First-principles data

α-cristobalite SiO2(101) with 4.9 single silanols per nm², reaction O-Hf(NEtMe)3* + H2Se → O-Hf(NEtMe)2(SeH)* + HNEtMe (co-reactant's ligand exchange; following O-H* + Hf(NEtMe)4 → O-Hf(NEtMe)3* + HNEtMe; the grafted Hf is bonded to one O and one OH of the surface), 1.63 nm² cell by r²SCAN+rVV10 => TS distance between the H and N atoms that become bonded 1.37 Å, TS distance between the Hf and Se atoms that become bonded 4.27 Å, R(Se-H) in the transition-state geometry, bond broken 1.73 Å, R(Hf-N) in the transition-state geometry, bond broken 2.13 Å, lower bound on the TS imaginary frequency 592 cm⁻¹
β-Si3N4(0001) with 6.0 NH2 and 6.0 NH per nm², reaction N-Hf(C5H5)(NMe2)2* + NH3 → N-Hf(C5H5)(NH2)(NMe2)* + HNMe2 (co-reactant's ligand exchange; following N-H* + HfCp(NMe2)3 → N-Hf(C5H5)(NMe2)2* + HNMe2; the grafted Hf is bonded to one NH of the surface), 1.50 nm² cell by r²SCAN+rVV10 => TS distance between the H and N atoms that become bonded 1.28 Å, TS distance between the Hf and N atoms that become bonded 2.33 Å, R(N-H) in the transition-state geometry, bond broken 1.30 Å, R(Hf-N) in the transition-state geometry, bond broken 2.32 Å, lower bound on the TS imaginary frequency 1171 cm⁻¹
bare TiN(100) slab, reaction PhNMe2 → C8H10N* + H* (by C-H scission, with the H going to the surface's N; PhNMe2 = N,N-dimethylaniline), lateral cell area: 1.16 nm² by r²SCAN+rVV10 => H–N separation at the saddle point for the bond that forms 1.26 Å, C–H separation at the saddle point for the bond that breaks 1.56 Å, lower bound on the imaginary frequency of the transition state 1251 cm⁻¹